When a Ga atom (bonded to 5 O; to 4 O without the defect; 2.60 Å from the defect) at interstitial H (charge -1; as a hydroxyl; nearest metals Ga at 2.6 Å, Ga at 2.7 Å, Zn at 2.8 Å, In at 2.9 Å and In at 3.0 Å) in InGaZnO4 (amorphous, low density, 5.53 g/cm³) is calculated with r²SCAN (remark: such values missed their lab check; a learned potential made the glass; metals trap two of the electrons, and in HSE06 such forms are almost never as stable as charge +1; includes a lasting rearrangement of the glass), the quadrupole coupling C_Q of ⁷¹Ga is -17.1 MHz and the field-gradient asymmetry η is 0.64.